K4H3Cl (space group Pm-3m) was studied in r²SCAN (remark: doubtful: it includes the strain energy of another functional's geometry), where its ΔE_mix vs. Fm-3m KCl and Fm-3m KH equals 33.23 meV/atom. Within r²SCAN, K2HCl (space group P4/mmm) (remark: doubtful: it includes the strain energy of another functional's geometry) is found to have a ΔE_mix vs. Fm-3m KCl and Fm-3m KH of 33.54 meV/atom.